First-principles data

According to r2SCAN+rVV10, the etch step (*Ge)2GeBr2 + HBr(g) → (*Ge)GeBr3 + *GeH (HBr breaking the Ge-Ge back bond; once the site has reacted with 1 HBr) on Ge(100)-(2×1), with one Br on each dimer atom (1.28 nm² cell) (remark: includes the strain of a crowded layer) has a Ge-Br distance at the transition state (a bond that the reaction forms) of 2.62 Å, a Ge-H distance at the transition state (a bond that the reaction forms) of 1.92 Å, a scissile Br–H bond length in the transition structure of 1.57 Å, a TS bond distance of the Ge–Ge bond cleaved in the reaction of 3.20 Å and a TS imag. freq. (lower limit) of 285 cm^-1.